Calculated properties

When a neutral Al-on-Ga antisite (site 2 of 2) in In3Ga2Al3N8 (space group P3m1) (48-atom cell, from the pure elements) is calculated with DFT-LDA (remark: doubtful: it includes the strain energy of another functional's geometry), the ΔEf is -1.80 eV. We ran MACE-MPA-0 (machine-learned potential) on a neutral Ge antisite on the Zr site (GeZr) in ZrGeTe₄ (space group Cmc2₁, no. 36) (36-atom cell, μi = μi(pure element)) and found that its ΔEf is 3.27 eV. We ran BLYP+D3(BJ) on the neutral Zn vacancy (VZn) in stannite copper zinc germanium sulfide (32-atom cell, μi = μi(pure element)) (remark: doubtful: it includes the strain energy of another functional's geometry) and found that its ΔEf is 2.02 eV. When a neutral In antisite on the Ga site (InGa) in GaInAs₂ (space group P3m1, no. 156) (36-atom cell, μi = μi(pure element)) is calculated with DFT-LDA (remark: doubtful: it includes the strain energy of another functional's geometry), the ΔEf is 0.06 eV. We ran PET-OMat-S+D3(BJ) (machine-learned potential) on a neutral Sb vacancy (site 5 of 6) in Sb2STe2 (space group P3m1) (45-atom cell, from the pure elements) and found that its ΔEf is 1.36 eV. We ran PET-MAD-S 1.6 (machine-learned potential) on the neutral Au vacancy (VAu) (8-fold site) in Au₅Sr (space group P6/mmm, no. 191) (gold-rich, 54 atoms/cell) and found that its ΔEf is 0.75 eV. We ran SevenNet-0 (machine-learned potential) on the neutral Na vacancy (VNa) in Pb₄AuPd₃Na₄ (space group C222, no. 21) (24-atom cell, μi = μi(pure element)) and found that its ΔEf is 0.66 eV. We ran DFT (PBEsol) on a neutral Ge-on-Ga antisite (6-fold site) in GaAlGeO5 (space group Pc) (32-atom cell, from the pure elements) (remark: doubtful: it includes the strain energy of another functional's geometry) and found that its ΔEf is 2.19 eV. When a neutral Si antisite on the C site (SiC) (next to 3 Hf and 1 Si) in HfSiC₂ (space group P6₃mc, no. 186) (32-atom cell, μi = μi(pure element)) is calculated with MACE-MPA-0 (machine-learned potential) (remark: doubtful: it relaxed to a cell whose proportions differ from the given one's by over 8%), the ΔEf is 3.37 eV. We ran DFT (PBEsol) on a neutral interstitial Li atom (Liᵢ) in BiSc₂O₄Cl (space group P4/mmm, no. 123) (32-atom cell, μi = μi(pure element)) and found that its ΔEf is 0.03 eV. When the neutral Br vacancy (VBr) in IrRuBr₆ (space group P3̄1m, no. 162) (24-atom cell, μi = μi(pure element)) is calculated with vdW-DF-cx (remark: doubtful: it includes the strain energy of another functional's geometry), the ΔEf is 3.12 eV. We ran r2SCAN meta-GGA on a neutral interstitial Cu atom (Cuᵢ) in zirconium(IV) nitride (space group I4₁/amd, no. 141) (nitrogen-rich, 28 atoms/cell) and found that its ΔEf is 2.73 eV. We ran PET-OMat-S (machine-learned potential) on the neutral C vacancy (VC) in hafnium carbide (space group I4/mmm, no. 139) (biaxially strained by +1% in the (001) plane, supercell of 32 atoms, hafnium-rich) and found that its ΔEf is -0.76 eV. When the neutral Zr vacancy (VZr) in D022 zirconium trialuminide (aluminum-rich, 36 atoms/cell) is calculated with MACE-MPA-0 (machine-learned potential), the ΔEf is 1.12 eV. We ran PBE+D4 on the neutral I vacancy (VI) (site 2 of 2) in ZnI₂O₆ (space group P3, no. 143) (27-atom cell, μi = μi(pure element)) (remark: doubtful: it includes the strain energy of another functional's geometry) and found that its ΔEf is 7.30 eV. We ran SCAN on a neutral Sb vacancy (next to 4 In) in In4Ga3As4Sb3 (space group P1) (28-atom cell, from the pure elements) (remark: doubtful: it includes the strain energy of another functional's geometry) and found that its ΔEf is 2.05 eV. We ran DFT (PBEsol) on a neutral Ge antisite on the S site (GeS) (site 1 of 2) in Ge₆S₂SeTe₃ (space group P1, no. 1) (24-atom cell, μi = μi(pure element)) and found that its ΔEf is 1.37 eV. When the neutral O vacancy (VO) (site 5 of 10) in In₄AsPO₁₀ (space group P1, no. 1) (32-atom cell, μi = μi(pure element)) is calculated with vdW-DF2 (remark: doubtful: it includes the strain energy of another functional's geometry), the ΔEf is 1.72 eV. We ran PBE+D3(BJ) on the neutral Al vacancy (VAl) (4-fold site) in Al₂GaB₃N₆ (space group Cm, no. 8) (36-atom cell, μi = μi(pure element)) and found that its ΔEf is 5.61 eV. We ran MACE-MPA-0 (machine-learned potential) on a neutral Ru vacancy in hcp Ru (space group P63/mmc) (36-atom cell, from the pure elements) and found that its ΔEf is 2.85 eV. When a neutral Ni antisite on the Fe site (NiFe) in Ni₃Co₄Fe (space group P4̄m2, no. 115) (32-atom cell, μi = μi(pure element)) is calculated with PET-OMat-S (machine-learned potential), the ΔEf is 0.21 eV. We ran DFT-LDA on a neutral Cu interstitial in In4Ga3AlN8 (space group Cm) (32-atom cell, from the pure elements) (remark: doubtful: it includes the strain energy of another functional's geometry) and found that its ΔEf is 3.34 eV. When the neutral Mg vacancy (VMg) in niningerite (magnesium sulfide) (magnesium-rich, 32 atoms/cell) is calculated with SCAN, the ΔEf is 6.01 eV. When the neutral Cr vacancy (VCr) in CrNaSe₂ (space group R3̄m, no. 166) (28-atom cell, μi = μi(pure element)) is calculated with r2SCAN+rVV10 (remark: doubtful: it includes the strain energy of another functional's geometry), the ΔEf is 4.43 eV.